Calculated properties

r2SCAN+rVV10 run on Pb2Zr2C [P-3m1, No. 164] finished: calculated density = 9.15 g/cc, energy above the lowest-energy combination of other phases = 149 meV/atom, atomization energy per atom = 5.68 eV/atom, density of states at the Fermi level = 0.72 per eV per atom
DFT-r2SCAN run on Ba2P2TeO9 [P-1, No. 2] finished: calculated density = 4.69 g/cc, energy above the lowest-energy combination of other phases = -10 meV/atom, atomization energy per atom = 5.37 eV/atom
DFT-r2SCAN run on TaSbO4 [Cc, No. 9] finished: calculated density = 7.42 g/cc, energy above the lowest-energy combination of other phases = 5 meV/atom, atomization energy per atom = 6.06 eV/atom; vs lab value: TaSbO4 (stibiotantalite, Pna21): density 7.53 g/cm³ (calculated from X-ray cell)
r2SCAN+rVV10 run on PbSb2Te4 [P-3m1, No. 164] finished: calculated density = 6.43 g/cc, energy above the lowest-energy combination of other phases = 28 meV/atom, atomization energy per atom = 2.88 eV/atom